Computed values

According to r2SCAN+U, KMnGa$_{2}$(PO$_{4}$)$_{3}$·2H$_{2}$O (C2/c) has a size of the Mn NMR quadrupolar coupling C$_{Q}$ of 27.2 MHz, a highest NQR transition frequency for Mn of 8.04 MHz, an electric field gradient (EFG) V$_{zz}$ at gallium nuclei of -1.86 ×10²¹ V/m², an asymmetry parameter η of the Ga EFG tensor of 0.48, a size of the Ga NMR quadrupolar coupling C$_{Q}$ of 7.68 MHz and a highest NQR transition frequency for Ga of 3.99 MHz.
According to r2SCAN meta-GGA, SnGa$_{2}$InS$_{6}$ (C2/c) has a size of the Ga NMR quadrupolar coupling C$_{Q}$ of 7.78 MHz, a highest NQR transition frequency for Ga of 4.47 MHz, an electric field gradient (EFG) V$_{zz}$ at tin nuclei of -2.66 ×10²¹ V/m² and an asymmetry parameter η of the Sn EFG tensor of 0.44.
At the r2SCAN+U level, MoCsP$_{2}$O$_{7}$ (P2$_{1}$/c) shows a size of the Mo NMR quadrupolar coupling C$_{Q}$ of 0.568 MHz and a highest NQR transition frequency for Mo of 0.166 MHz.
At the r2SCAN+rVV10 level, Rb$_{2}$H$_{2}$Te (C2/c) shows a size of the H NMR quadrupolar coupling C$_{Q}$ of 0.213 MHz, a highest NQR transition frequency for H of 0.160 MHz, an electric field gradient (EFG) V$_{zz}$ at tellurium nuclei of -0.82 ×10²¹ V/m² and an asymmetry parameter η of the Te EFG tensor of 0.15.
At the r2SCAN meta-GGA level, PtRuTi$_{2}$ (Cmcm) shows a size of the Ru NMR quadrupolar coupling C$_{Q}$ of 14.8 MHz and a highest NQR transition frequency for Ru of 4.33 MHz.
At the r2SCAN meta-GGA level, PuLiNaS$_{3}$ (P2$_{1}$/m) shows a size of the Li NMR quadrupolar coupling C$_{Q}$ of 0.065 MHz and a highest NQR transition frequency for Li of 0.033 MHz.
According to r2SCAN+rVV10, Ba2CaLaSe4 (P2/m) has a size of the La NMR quadrupolar coupling C$_{Q}$ of 12.9 MHz and a highest NQR transition frequency for La of 2.69 MHz.
At the r2SCAN meta-GGA level, Zn$_{3}$Co$_{4}$Ti (I4/mmm) shows a size of the Co NMR quadrupolar coupling C$_{Q}$ of 19.5 MHz and a highest NQR transition frequency for Co of 3.78 MHz.